First-principles data

A C atom (bonded to 2 H, N and C; C-N 1.45 Å, C-C 1.53 Å) of intact adsorbed Hf(NEtMe)4 on bare TiN(100) (coverage 0.56 per nm²) was studied in PBEsol ΔSCF on r2SCAN+rVV10 geometries (remark: not checked against measurements; the hole is probably overscreened in this small cell; a charge-transfer final state, so the main line may lie higher), where its core-level C 1s binding-energy shift (relative to C bonded to 2 H, N and C in gaseous Hf(NEtMe)4, after adding the adsorbate-free surface's work function) equals -1.10 eV.
Within HSE06 ΔSCF on r2SCAN+rVV10 geometries, a C atom (bonded to 3 H and In; C-In 2.21 Å; one of 2 alike) of intact adsorbed InMe3 on β-Si3N4(10-10) surface with 4.5 NH2 and 4.5 NH groups per nm² (adsorbed at a surface density of 0.76 × 10¹⁴ per cm²) (remark: not checked against measurements) is found to have a C 1s core-level shift relative to C bonded to 3 H and In in gas-phase InMe3 of -1.72 eV.
A C atom (in C9H22N3, which has no bond to the surface; bonded to 3 H and N; one of 2 alike) of reacted N,N'-diisopropyl-N'',N''-dimethylguanidine (turned into C9H22N3 (with H from the slab, with no bond to the surface)) on low-cristobalite SiO2 (101) facet terminated by single silanols at 4.9/nm² (adsorbed at a surface density of 0.61 × 10¹⁴ per cm²) was studied in r2SCAN ΔSCF on r2SCAN+rVV10 geometries (remark: not checked against measurements; other products may be lower), where its core-level C 1s binding-energy shift (relative to C bonded to 3 H and N in gaseous Hguan, a mean over 2 such atoms) equals 0.55 eV, its initial-state part of the C 1s shift (relative to C bonded to 3 H and N in gaseous Hguan, a mean over 2 such atoms) equals 1.29 eV and its final-state (screening) part of the C 1s shift (relative to C bonded to 3 H and N in gaseous Hguan, a mean over 2 such atoms) equals -0.74 eV.
Within PBEsol ΔSCF on r2SCAN+rVV10 geometries, a C atom (in C6H18N3Ti; bonded to 3 H and N; one of 6 alike) of the adsorbed product of the step O-H* + Ti(NMe2)4 → O-Ti(NMe2)3* + HNMe2 on hydroxylated h-La2O3(0001) with 10.0 OH nm⁻² (adsorbed at a surface density of 0.83 × 10¹⁴ per cm²) (remark: not checked against measurements; one of several forms of this termination; the surface is metastable, as it has a lower form; the product may have lower forms; a little less sure, as it converged slowly) is found to have a C 1s BE shift, ref. C bonded to 3 H and N in gaseous Ti(NMe2)4, averaged over 8 such atoms of -1.58 eV.
A C atom (in C3H9Sn; bonded to 3 H and Sn; one of 3 alike) of the adsorbed product of the step O-H* + SnMe4 → O-SnMe3* + CH4 on hydroxylated wurtzite ZnO(0001) (5.6 bridging OH/nm²) (adsorbed at a surface density of 0.92 × 10¹⁴ per cm²) was studied in r2SCAN ΔSCF on r2SCAN+rVV10 geometries (remark: not checked against measurements; the slab has an unscreened polarization field; the product may have lower forms), where its core-level C 1s binding-energy shift (relative to C bonded to 3 H and Sn in gaseous SnMe4) equals -1.29 eV, its initial-state part of the C 1s shift (relative to C bonded to 3 H and Sn in gaseous SnMe4) equals -0.19 eV and its final-state (screening) part of the C 1s shift (relative to C bonded to 3 H and Sn in gaseous SnMe4) equals -1.10 eV.
A C atom (in C5H4; bonded to H and 2 C, and to Ir of the surface; C-C 1.48 to 1.49 Å, C-surface Ir 2.08 Å; one of 2 alike) of the adsorbed product of the step C5H5* → C5H4* + H* (earlier: Cp is adsorbed alone) on bare (111)-oriented iridium surface (adsorbed at a surface density of 0.98 × 10¹⁴ per cm²) was studied in RPBE ΔSCF on r2SCAN+rVV10 geometries (remark: not checked against measurements; the product may have lower forms), where its core-level C 1s binding-energy shift (relative to C bonded to H and 2 C in gaseous CpH, C-C 1.35 to 1.46 Å, after adding the adsorbate-free surface's work function) equals -1.01 eV.
Within r2SCAN ΔSCF, C on O's site next to Sc on Hf's site in HfZrO4 (space group Pc) (polar orthorhombic phase, Hf and Zr in alternate (001) planes, charge +1, on the O site with 2 Hf at 2.04 to 2.13 Å and 1 Zr at 2.17 Å, atom: C with 2 O at 1.44 to 1.56 Å, 1 Zr at 2.17 Å, 1 Sc at 2.24 Å and 1 Hf at 2.37 Å, part of the defect) (remark: such values missed their lab check; the ground state's spin is unsure) is found to have a C 1s binding energy minus that of carbon substituting for oxygen in charge state -2 of 5.24 eV, an initial-state term of ΔE_B(C 1s) (reference: C on the O site, defect charge -2) of 4.74 eV and a core-hole screening contribution to the C 1s binding-energy shift with respect to substitutional C_O with charge -2 of 0.50 eV.
A C atom (in CH3Al; bonded to 3 H and Al) of reacted AlHMe2 (split into CH3Al (on F) and CH4 (with no bond to the surface)) on fluorinated monoclinic HfO2(-111), with 18.3 F per nm² (coverage 0.76 per nm²) was studied in HSE06 ΔSCF on r2SCAN+rVV10 geometries (remark: not checked against measurements; the surface is metastable, as it has a lower form; other products may be lower), where its core-level C 1s binding-energy shift (relative to C bonded to 3 H and Al in gaseous AlHMe2) equals 1.19 eV.